Calculated properties

Formula	Symmetry	System	Theory	E_vac − EF [eV]
MgPtAu₄Sc₂O₈	C2/m	(22-1) surface plane	DFT (r2SCAN)	5.16
TiPd3	P63/mmc	(20-21) surface	DFT (LDA)	5.04
CaB₂C₂	P4/mbm	(101) surface plane	DFT (r2SCAN)	3.26
CaIr₂Si₂	Pnma	(100) surface plane	DFT (r2SCAN)	3.13
K₂PdSb₂	Cmcm	(110) surface plane	r2SCAN+rVV10	1.51
ZrCuGe2	P4/nmm	(103) surface	DFT (r2SCAN)	4.40
NiTe₃	C2/m	(10-1) surface plane, NM calculation	r2SCAN+rVV10	4.71
Th₂TiN₃	Immm	(010) surface plane	DFT (r2SCAN)	2.94
LuScSb2	P-3m1	(10-11) surface	r2SCAN+rVV10	3.43
Nb₁₀ZnAl₄	P4₂/mnm	(201) surface plane	DFT (r2SCAN)	3.84
PdCr2O6	P2/m	(20-1) surface	DFT (r2SCAN)	6.61
ScFe₂Si₂	I4/mmm	(001) surface plane	DFT (r2SCAN)	3.26
Ru₄Ta₃O₁₄	P4₂/mnm	(103) surface plane	DFT (r2SCAN)	5.58
Ti₂ReGa₅	P4/mmm	(100) surface plane, alternate slab termination	DFT (r2SCAN)	4.18
CoIr₂	Immm	(001) surface plane	DFT (r2SCAN)	4.67
YbRh₂Ge₂	P4/nmm	(112) surface plane	DFT (PBEsol)	4.31